Computed values

vdW-DF2 predicts that In₃AlN₃P (112̄0) in P3m1, #156 (d_slab = 3.5 Å) has a CBM depth below vacuum of 3.8 eV.
MS-B86bl predicts that the (101̄0) face of yttrium copper aluminum silicide Y₃CuAl₃Si₂ in P6̄2m, #189 (d_slab = 17.8 Å) has a work function Φ of 2.7 eV.
AM05+U predicts that the manganese rhodium sulfide MnRh₂S₄ in I4₁/amd, #141 has a largest single-site spin moment (m_max) of 4.415 μ_B.
DFT-r2SCAN predicts that the titanium sulfide TiS₂ in I4/m, #87 has a lattice constant a of 12.57 angstrom and a c of 3.426 angstrom.